AgBSSe (space group I212121) / r2SCAN meta-GGA / Γ-point frequency of the computational cell's topmost phonon branch: 655.6 cm-1
HgBiSb (space group No. 156) / WC / calculated bandgap: 0.00 eV